When Ba2V3O9 (P21, No. 4) is calculated with r²SCAN+U (remark: without LO-TO splitting), the highest phonon wavenumber at q = 0 (without LO–TO splitting) is 935 1/cm.
When Tl2Mg(SeO4)2·6H2O (P21/c, No. 14) is calculated with r2SCAN meta-GGA (remark: without LO-TO splitting), the highest phonon wavenumber at q = 0 (without LO–TO splitting) is 3491 1/cm.
When RbGaSbH (P3m1, No. 156) is calculated with r²SCAN+rVV10 (remark: without LO-TO splitting), the highest phonon wavenumber at q = 0 (without LO–TO splitting) is 1622 1/cm.
We ran r²SCAN+rVV10 on BaZnCl4 (Pnna, No. 52) (remark: without LO-TO splitting) and found that its highest phonon wavenumber at q = 0 (without LO–TO splitting) is 307 1/cm.